DFT results

- tetragonal mercury niobium chloride Hg2NbCl5 in I4mm: DFT-HSE06 magnitude of the largest Nb magnetic moment within atomic spheres 0.33 Bohr magnetons
- OsOCl2 in Immm: DFT-HSE06 magnitude of the largest Os magnetic moment within atomic spheres 0.59 Bohr magnetons
- monoclinic cesium magnesium titanium iodide CsMgTiI6 in C2: DFT-HSE06 magnitude of the largest Ti magnetic moment within atomic spheres 0.93 Bohr magnetons
- triclinic gadolinium molybdenum oxide Gd5Mo2O12 in P1: DFT-HSE06 magnitude of the largest Gd magnetic moment within atomic spheres 6.88 Bohr magnetons, magnitude of the largest Mo magnetic moment within atomic spheres 0.63 Bohr magnetons
- monoclinic calcium iron palladium oxide Ca2FePdO6 in P21/c: DFT-HSE06 magnitude of the largest Fe magnetic moment within atomic spheres 3.47 Bohr magnetons
- monoclinic strontium niobium vanadium oxide Sr2NbVO6 in C2/m: DFT-HSE06 magnitude of the largest V magnetic moment within atomic spheres 1.47 Bohr magnetons
- triclinic Ba2MgMo4O10(SeO3)4 in P1: DFT-HSE06 magnitude of the largest Mo magnetic moment within atomic spheres 0.41 Bohr magnetons
- tetragonal rubidium copper mercury chloride Rb2CuHgCl6 in I4/mmm: DFT-HSE06 magnitude of the largest Cu magnetic moment within atomic spheres 0.62 Bohr magnetons